Calculations on CrMn2Co in Fm-3m (+2.4% biaxial strain in the (110) plane) with PET-OMat-S (machine-learned potential) yield a volume of 12 Å³ per atom.
Calculations on VFe2Ni3 in P4/mmm (+1.6% biaxial strain in the (001) plane) with DFT-PBEsol yield a volume of 11 Å³ per atom.
With DFT-PBEsol, we obtain for orthorhombic LaCo2P in Cmmm a volume of 16 Å³ per atom.
Calculations on tetragonal YbFCl in P4/nmm (pressure: 3 GPa) with SCAN yield a volume of 15 Å³ per atom.